Computed values

1. ZnWO4 (zinc tungsten oxide) in P21/c, (11-1) surface, 2 O termination above O, from the bulk band edges: r²SCAN electron affinity χ 5.79 eV